r2SCAN gives PdNi4W (F-43m) a sizes of spin moments (with spin-orbit coupling, Ni) of 0.17 μB and a net spin moment (with spin-orbit coupling) of 0.57 μB per formula unit.

r2SCAN predicts that PuFrF6 (R-3) has a sizes of spin moments (with spin-orbit coupling, Pu) of 2.49 μB and a net spin moment (with spin-orbit coupling) of 2.84 μB per formula unit.

r2SCAN+U predicts that KTlWF6 (P-31c) has a sizes of spin moments (with spin-orbit coupling, W) of 0.92 μB and a net spin moment (with spin-orbit coupling) of 1.92 μB per formula unit.

r2SCAN predicts that HfPa3Li4Se8 (R-3m) has a sizes of spin moments (with spin-orbit coupling, Pa) of 1.21 μB and a sizes of spin moments (with spin-orbit coupling, Hf) of 0.35 μB.

r2SCAN+rVV10 predicts that CuTl2KCl5 (Ibam) has a sizes of spin moments (with spin-orbit coupling, Cu) of 0.52 μB.

r2SCAN predicts that Pd12Mn3W (P4/mmm) has a sizes of spin moments (with spin-orbit coupling, Mn) of 4.19 μB and a net spin moment (with spin-orbit coupling) of 14.04 μB per formula unit.

r2SCAN gives TiRhMnTe4 (P1) a sizes of spin moments (with spin-orbit coupling, Mn) of 4.22 μB, a sizes of spin moments (with spin-orbit coupling, Ti) of 0.53 μB and a net spin moment (with spin-orbit coupling) of 0.71 μB per formula unit.

r2SCAN+U predicts that NpCaNa2F8 (I-4m2) has a sizes of spin moments (with spin-orbit coupling, Np) of 2.52 μB and a net spin moment (with spin-orbit coupling) of 2.88 μB per formula unit.

r2SCAN gives Cs2Cu2IrO6 (R-3m) a sizes of spin moments (with spin-orbit coupling, Cu) of 0.28 μB.

r2SCAN+U gives Ac2YCeO6 (P21/c) a sizes of spin moments (with spin-orbit coupling, Ce) of 0.92 μB and a net spin moment (with spin-orbit coupling) of 0.99 μB per formula unit.

r2SCAN predicts that PuPa3N7 (Cmcm) has a sizes of spin moments (with spin-orbit coupling, Pu) of 1.97 μB.

r2SCAN gives TlMgGd2 (Fm-3m) a sizes of spin moments (with spin-orbit coupling, Gd) of 7.41 μB.

r2SCAN predicts that TaMn2B4 (Immm) has a sizes of spin moments (with spin-orbit coupling, Mn) of 2.34 μB and a net spin moment (with spin-orbit coupling) of 4.63 μB per formula unit.

r2SCAN gives HfCrSi (Pnma) a sizes of spin moments (with spin-orbit coupling, Cr) of 2.52 μB.

r2SCAN predicts that CmHO (F-43m) has a sizes of spin moments (with spin-orbit coupling, Cm) of 6.20 μB.

r2SCAN gives TlCuS2O8 (P-3) a sizes of spin moments (with spin-orbit coupling, Cu) of 1.04 μB and a net spin moment (with spin-orbit coupling) of 2.00 μB per formula unit.

r2SCAN gives NbV2Ir3 (P4/mmm) a sizes of spin moments (with spin-orbit coupling, V) of 0.85 μB and a net spin moment (with spin-orbit coupling) of 1.82 μB per formula unit.

r2SCAN gives Yb2O2S (P-3m1) a sizes of spin moments (with spin-orbit coupling, Yb) of 0.82 μB.

r2SCAN gives CoFeTa (Imma) a sizes of spin moments (with spin-orbit coupling, Ta) of 0.23 μB, a sizes of spin moments (with spin-orbit coupling, Fe) of 2.36 μB, a sizes of spin moments (with spin-orbit coupling, Co) of 1.28 μB and a net spin moment (with spin-orbit coupling) of 3.08 μB per formula unit.

r2SCAN+U+rVV10 gives VSrCsI6 (C2) a sizes of spin moments (with spin-orbit coupling, V) of 2.02 μB and a net spin moment (with spin-orbit coupling) of 2.01 μB per formula unit.

r2SCAN+rVV10 gives UNiCsTe3 (Cmcm) a sizes of spin moments (with spin-orbit coupling, Ni) of 0.82 μB and a sizes of spin moments (with spin-orbit coupling, U) of 2.01 μB.

r2SCAN predicts that FeIrZn (Cmcm) has a sizes of spin moments (with spin-orbit coupling, Fe) of 3.09 μB.

r2SCAN predicts that OsEu3O7 (Cmcm) has a sizes of spin moments (with spin-orbit coupling, Eu) of 6.00 μB and a net spin moment (with spin-orbit coupling) of 17.95 μB per formula unit.

r2SCAN+U predicts that Sr2TiWO6 (P-1) has a sizes of spin moments (with spin-orbit coupling, W) of 0.79 μB.

r2SCAN+rVV10 predicts that Fr3TcO4 (Pmn21) has a sizes of spin moments (with spin-orbit coupling, Tc) of 0.89 μB.

r2SCAN gives IrLi2Na3O6 (C2/m) a sizes of spin moments (with spin-orbit coupling, Ir) of 0.72 μB and a net spin moment (with spin-orbit coupling) of 1.86 μB per formula unit.

r2SCAN gives BiPd4Mn (C2/m) a sizes of spin moments (with spin-orbit coupling, Mn) of 4.27 μB.

r2SCAN+U predicts that Na2CoPt2O6 (C2/m) has a sizes of spin moments (with spin-orbit coupling, Co) of 2.59 μB and a net spin moment (with spin-orbit coupling) of 3.00 μB per formula unit.

r2SCAN predicts that GdAu3Al7 (R-3c) has a sizes of spin moments (with spin-orbit coupling, Gd) of 7.09 μB.

r2SCAN gives Ta5Mn4Rh (P4/mmm) a sizes of spin moments (with spin-orbit coupling, Rh) of 0.43 μB and a net spin moment (with spin-orbit coupling) of 0.73 μB per formula unit.

r2SCAN predicts that WNi8Ir2 (P-1) has a sizes of spin moments (with spin-orbit coupling, Ir) of 0.18 μB and a net spin moment (with spin-orbit coupling) of 1.42 μB per formula unit.

r2SCAN+U+rVV10 gives LiTlFe2Br8 (C2/m) a sizes of spin moments (with spin-orbit coupling, Fe) of 3.88 μB.